Computed values

| Crystal | System | Functional | Remark | ¹⁷O C_Q [MHz] |
|---|---|---|---|---|
| a-InGaZnO$_4$ | O atom (bonded to 3 In; 3.77 Å from the defect) at interstitial H (charge -1; as a hydroxyl; nearest metals Ga at 2.3 Å, In at 2.8 Å, In at 2.9 Å, In at 3.2 Å and In at 3.3 Å) | LAK on r2SCAN geometries | such values missed their lab check; a learned potential made the glass; it may ionize in a larger cell; metals trap two of the electrons, and in HSE06 such forms are almost never as stable as charge +1 | 4.43 |